Calculated properties

Within LAK, BiSbSi3S9 in P63 (remark: doubtful: it includes the strain energy of another functional's geometry) is found to have a formation energy referenced to the P63/m phases of Bi$_{2}$Si$_{3}$S$_{9}$ and Sb$_{2}$Si$_{3}$S$_{9}$ of 1.798 meV atom⁻¹.